Calculated properties

Q: What does BEEF-vdW give for barium vanadium oxide (Ba2V3O9) [P21, monoclinic] (biaxial ε∥ = +1%, (001) plane)?
A: The maximum atom-resolved spin moment is 0.937 μ_B.

Q: What does DSH give for ilmenite-type MnO3Zn?
A: The maximum atom-resolved spin moment is 2.970 μ_B.

Task: estimate the r²SCAN result for manganese telluride (MnTe) [I-4m2, tetragonal].
Answer: maximum atom-resolved spin moment 4.475 μ_B
Measurements on MnTe (NiAs type, P63/mmc) find an ordered moment of 5 μB (for Mn).

Task: estimate the optB86b-vdW result for MnZnSe2 [P-4m2] (remark: not the ground state).
Answer: maximum atom-resolved spin moment 4.173 μ_B